{"compound": "Na₂CdBr₄", "space_group": "Cmmm", "method": "r2SCAN+rVV10", "bulk modulus [GPa]": 18}
{"compound": "MgCd", "space_group": "Pm3̄m", "method": "r²SCAN", "bulk modulus [GPa]": 50}
{"compound": "Ge₁₁S₁₄", "space_group": "Amm2", "method": "r2SCAN+D4", "bulk modulus [GPa]": 23}
{"compound": "RaAl12O19", "space_group": "P63mc", "method": "r²SCAN", "bulk modulus [GPa]": 205}
{"compound": "RbCuO₂", "space_group": "Cmcm", "method": "r2SCAN+U", "bulk modulus [GPa]": 38}
{"compound": "Si₃P₄", "space_group": "C2/m", "method": "r²SCAN", "bulk modulus [GPa]": 18}
{"compound": "Mg3B4O", "space_group": "R-3m", "method": "r²SCAN", "bulk modulus [GPa]": 155}
{"compound": "CaGaC₃", "space_group": "R3̄m", "method": "r²SCAN", "bulk modulus [GPa]": 115}
{"compound": "Ge3Te2Cl6", "space_group": "P-3", "method": "r2SCAN+rVV10", "bulk modulus [GPa]": 11}
{"compound": "ScAs", "space_group": "P6₃/mmc", "method": "r²SCAN", "bulk modulus [GPa]": 91}
{"compound": "Ti4V4Fe14NiBeSi8", "space_group": "F-43m", "method": "r²SCAN", "bulk modulus [GPa]": 191}
{"compound": "Sc₄HfTiN₆", "space_group": "C2", "method": "r²SCAN", "bulk modulus [GPa]": 236}
{"compound": "CsNaV2O6", "space_group": "C2/c", "method": "r²SCAN", "bulk modulus [GPa]": 30}
{"compound": "BiZr₂O₂", "space_group": "I4/mmm", "method": "r²SCAN", "bulk modulus [GPa]": 142}
{"compound": "Ni₅MnTi₂O₁₂", "space_group": "R3", "method": "r2SCAN+U", "bulk modulus [GPa]": 205}
{"compound": "SrAc₂O₄", "space_group": "I4̄2d", "method": "r²SCAN", "bulk modulus [GPa]": 97}
{"compound": "Pb₃Rh₂Se₃", "space_group": "R3̄", "method": "r2SCAN+rVV10", "bulk modulus [GPa]": 83}
{"compound": "Ba2ZnF6", "space_group": "I4/mmm", "method": "r²SCAN", "bulk modulus [GPa]": 67}
{"compound": "Al₂TeO₆", "space_group": "P3̄1m", "method": "r²SCAN", "bulk modulus [GPa]": 249}
{"compound": "Nb₂N", "space_group": "I4₁/amd", "method": "PBEsol", "bulk modulus [GPa]": 245}
{"compound": "Ti₃V₂O₁₁", "space_group": "C2/c", "method": "r2SCAN+U", "bulk modulus [GPa]": 173}
{"compound": "SmReCo", "space_group": "Cmcm", "method": "r²SCAN", "bulk modulus [GPa]": 138}
{"compound": "ScHO", "space_group": "P63mc", "method": "r2SCAN+rVV10", "bulk modulus [GPa]": 155}
{"compound": "BaCu₂SnSe₄", "space_group": "Ama2", "method": "r2SCAN+rVV10", "bulk modulus [GPa]": 44}